Computed values

According to GGA-PBEsol, the (11-20) surface plane of CoPtO$_{2}$ delafossite (8.4 Å thin film) has an average DOS within approximately ±0.2 eV of the Fermi level of 0.569 states/eV per atom, a spin polarization near the Fermi level of -21.94 % and a maximum site-projected spin moment of 1.431 Bohr magnetons.

According to PW91, the (11-20) surface of WC-type CrC (P-6m2) (6.7 Å film) (remark: doubtful) has an average DOS within approximately ±0.2 eV of the Fermi level of 0.653 states/eV per atom.

According to GGA-PBE, a (001) film of MoGe2 (about 8 Å thick, with Al for the outermost Ge) has an average DOS within approximately ±0.2 eV of the Fermi level of 0.846 states/eV per atom.

According to GGA-PBE, NbNiSi (F-43m) has an average DOS within approximately ±0.2 eV of the Fermi level of 0.953 states/eV per atom and a ⟨v$_{F}$⟩ of 3.057 10⁵ m/s.

At the GGA-PBE level, Al$_{6}$Co (C2/m) shows an average DOS within approximately ±0.2 eV of the Fermi level of 0.436 states/eV per atom.

According to r²SCAN, AcH2 (Fm-3m) has an average DOS within approximately ±0.2 eV of the Fermi level of 0.288 states/eV per atom and a ⟨v$_{F}$⟩ of 5.969 10⁵ m/s.

At the RPBE+D3 level, the (11-20) surface plane of GaAuMg$_{2}$Li$_{4}$ (R3m) (4.6 Å thin film) (remark: doubtful) shows an average DOS within approximately ±0.2 eV of the Fermi level of 0.308 states/eV per atom.

At the PBE+rVV10L level, the (100) surface of AuCu2Sn (Ama2) (6.5 Å film) shows an average DOS within approximately ±0.2 eV of the Fermi level of 0.397 states/eV per atom.

At the GGA-PBE level, a (110) film of ZrS (about 8 Å thick) shows an average DOS within approximately ±0.2 eV of the Fermi level of 0.558 states/eV per atom.

At the GGA-PBEsol level, the (100) surface plane of NbTiSi$_{2}$ (Immm) (5.4 Å thin film) shows an average DOS within approximately ±0.2 eV of the Fermi level of 0.897 states/eV per atom.

According to GGA-PBE, CdSc$_{3}$ (P6$_{3}$/mmc) has an average DOS within approximately ±0.2 eV of the Fermi level of 1.497 states/eV per atom.

At the WC level, PdAu2 (I4/mmm) (remark: doubtful) shows an average DOS within approximately ±0.2 eV of the Fermi level of 0.393 states/eV per atom.

According to GGA-PBEsol, CrTiC$_{2}$ (R-3m) has an average DOS within approximately ±0.2 eV of the Fermi level of 0.479 states/eV per atom and a ⟨v$_{F}$⟩ of 2.882 10⁵ m/s.

According to r²SCAN, a thin (100)-oriented layer of NiGe (thickness t ≈ 8 Å) has an average DOS within approximately ±0.2 eV of the Fermi level of 0.490 states/eV per atom.

According to GGA-PBE, the (001) surface of MnP-type IrSi (Pnma) (12.5 Å film) has an average DOS within approximately ±0.2 eV of the Fermi level of 0.464 states/eV per atom.

According to AM05, the (100) surface plane of PtHfGe$_{2}$ (Pmn2$_{1}$) (5.7 Å thin film) (remark: doubtful) has an average DOS within approximately ±0.2 eV of the Fermi level of 0.296 states/eV per atom.